{"compound": "LiGeBr3", "space_group": "P63", "method": "r2SCAN+rVV10", "static εr": 13.3}